Simulation summary

Compound	Space group	Case	Functional	Remark	Result
interfacial N dangling bond backed by three Ga, with F added, in Si3N4 on the polar faces of GaN	-	1.1 Å into the GaN from interface 2, the N face, (000-1), of GaN against Si3N4	HISS	one site in one model; the site was built around H, so may be tight; a lower structure may be missing; the passivant doesn't stay bonded at the defect; the defect moves or rebonds away from this site; not checked against measurements	passivation reaction energy (negative if exothermic) exchanging atoms with F2 molecules (Fermi level at mid-gap of GaN) -1.70 eV; passivation reaction energy (negative if exothermic) from HF, releasing 1/2 H2 (Fermi level at mid-gap of GaN) 1.34 eV
Al–H bond cleavage in adsorbed AlH on Ni(111), leaving Al* and H*	-	-	harmonic transition-state theory on optB88-vdW//rev-vdW-DF2	the same calculation in rev-vdW-DF2 missed its lab check on barriers; the saddle is mainly another motion than the bond's breaking	log10 of the forward rate constant in s⁻¹ (200 °C) 5.2; log10 of the forward rate constant in s⁻¹ (300 °C) 6.5; log10 of the forward rate constant in s⁻¹ (400 °C) 7.5; log10 of the backward rate constant in s⁻¹ (300 °C, per site at unit coverages) 6.3
beta-gallium oxide	C2/m	Ti_Ga, charge 0, spin 1/2, on the Ga site with 6 O at a mean 2.00 Å, about Cs symmetry, nucleus: Ga with 6 O at 1.93 to 2.07 Å, 3.07 Å from the atom with the most spin, mean of 2 alike	hybrid DFT (HSE06)	the isotropic part lacks core polarization	isotropic ⁶⁹Ga hyperfine coupling a 124 MHz; axial ⁶⁹Ga hyperfine coupling b (A∥ = a + 2b) 1.33 MHz
amorphous Ga-Zn oxide (Ga:Zn = 2:1)	-	Zn atom (bonded to 3 O; to 4 O without the defect; 2.46 Å from the defect) at an O vacancy holding one H (charge +1; as H on metal; the missing O was bonded to 2 Ga and 2 Zn; nearest metals Ga at 1.7 Å, Ga at 2.2 Å, Zn at 2.5 Å, Zn at 2.5 Å and Zn at 2.9 Å)	LAK on r²SCAN geometries	such values missed their lab check; a learned potential made the glass	quadrupole coupling C_Q of ⁶⁷Zn 55.5 MHz
amorphous In-Ga-Zn oxide (In:Ga:Zn = 1:4:1)	-	Ga atom (bonded to 4 O; 3.80 Å from the defect) at an O vacancy holding one H (charge +1; as H on metal; the missing O was bonded to 2 Ga and 1 Zn; nearest metals Zn at 1.6 Å, Ga at 1.7 Å, Ga at 3.1 Å, Ga at 3.1 Å and Ga at 3.3 Å)	HSE06 on r²SCAN geometries	such values missed their lab check; a learned potential made the glass	quadrupole coupling C_Q of ⁷¹Ga 24.3 MHz
aqueous equilibrium [ScCl(H2O)5]²⁺ + Cl⁻ ⇌ [ScCl2(H2O)5]⁺	-	-	DLPNO-CCSD(T)/CBS//B3LYP-D4 plus ωB97M-V/SMD solvation with no outer waters	the same calculation in ωB97M-V/SMD missed its lab check; the method's mean absolute error on like measurements is 9.5 log units	log10 of the binding constant at 25 °C 6.0
second intermediate along the pathway by which HF breaks the Si–O bond of Si(OH)F2-OSiH3 (a cluster representing SiO2) in water	-	no further explicit waters, etchant at 1 mol/L, associative path; at this point: adduct	B3LYP-D4/C-PCM	-	Si-O distance (bond to the leaving group) 1.961 Å
Br_Te point defect in suspended monolayer 2H-MoTe2	-	-	hybrid DFT (HSE06)	a charge is only barely stable; such values missed their lab check	transition level above valence band (0/-1) 1.42 eV; transition level below conduction band (0/-1) 0.15 eV; transition level relative to the vacuum level (0/-1) -3.79 eV
outward B diffusion at RuAl(110) (Al/Ru termination)	-	1.3 B atoms/nm², from its most stable site 2.15 to 4.3 Å deep to that up to 2.15 Å deep	BEEF-vdW on rescaled rev-vdW-DF2 geometries	not checked against measurements	overall barrier (without zero-point energy) 0.91 eV
amorphous In-Zn oxide (In:Zn = 1:1)	-	O atom (bonded to 1 In and 3 Zn; to 1 In and 2 Zn without the defect; 3.36 Å from the defect) at an O vacancy with one H 3.6 Å away (charge -1; as H on metal; the missing O was bonded to 1 In and 3 Zn; the metals nearest to the vacant site are In at 2.0 Å, Zn at 2.1 Å, In at 2.4 Å, In at 2.6 Å and Zn at 3.1 Å)	HSE06 on r²SCAN geometries	such values missed their lab check; a learned potential made the glass; it may ionize in a larger cell; metals trap two of the electrons, and in HSE06 such forms are almost never as stable as charge +1; the sign means little, as η is near 1	quadrupole coupling C_Q of ¹⁷O 3.00 MHz
tetragonal silica	P4_12_12	α-cristobalite structure, in shear on (010) along [100], other stresses relaxed	DFT (r2SCAN)	-	volume change (at 21% shear strain) -5.5 %; volume change (at 24.5% shear strain) -7.0 %; volume change (at 28% shear strain) -8.5 %; volume change (at 31.5% shear strain) -9.8 %; volume change (at 35% shear strain) -11.0 %; volume change (at 38.5% shear strain) -12.2 %
tetragonal zirconium silicate	I4_1/amd	Mn_i	DD-RSH-CAM	-	distance from the Mn atom to its nearest neighbour, O (charge +4) 1.84 Å; distance from the Mn atom to its nearest neighbour, O (charge +3) 1.83 Å; distance from the Mn atom to its nearest neighbour, O (charge +2) 1.96 Å; distance from the Mn atom to its nearest neighbour, O (charge +1) 2.00 Å; distance from the Mn atom to its nearest neighbour, O (charge 0) 2.01 Å; distance from the Mn atom to its nearest neighbour, O (charge -1) 2.03 Å
BP (F-43m) at 3.12% O occupancy of the P site (1.3×10²¹ O atoms per cm³)	-	periodic array of neutral dopants, at the undoped r2SCAN lattice, site symmetry 3m, no spin-orbit coupling	DFT (r2SCAN)	not checked against measurements; other states lie between the host-like edges	calculated change in the band gap on doping (between the host-like band edges) 0.189 eV
a P vacancy near the interface of pseudomorphic In0.5Ga0.5P on GaAs(001)	-	3.5 Å into the In0.5Ga0.5P from interface 1, at a site bonded to 2 Ga + 2 In	TASK	one site in one model; a metastable level in HSE06; includes a wider rearrangement of the stack; not converged with the cell's size; the same calculation in HSE06 missed its lab check	transition level above valence band of GaAs (-2/-3) 1.33 eV
orthorhombic (Pca2_1) Hf0.5Zr0.5O2(001) ferroelectric capacitor with W(110) electrodes at zero bias	-	8 cation planes thick, ordered alloy, bcc W strained to fit the film, abrupt single-domain model, polarization counted from cubic fluorite, with Ti in place of the metal of the electrode's first plane at its top interface, at the bottom electrode	r²SCAN+rVV10	this method missed its lab check; a band edge is near the Fermi level in r2SCAN+rVV10, so carriers may spill into the film; includes any change in the interface's bonding	effective screening length -0.058 Å
Hf(NMe2)4 adsorbed on hydroxylated monoclinic ZrO2(-111), with 2.3 terminal OH, 2.3 bridging OH and 2.3 H2O per nm²	-	coverage 0.75 per nm², intact	RPBE-D3//r²SCAN+rVV10	not checked against measurements; partly dissociated, with a bond stretched by over 18%; at best metastable, as a reacted form is lower in r2SCAN+rVV10; a bond of the surface opens	adsorption energy (negative if bound) -1.12 eV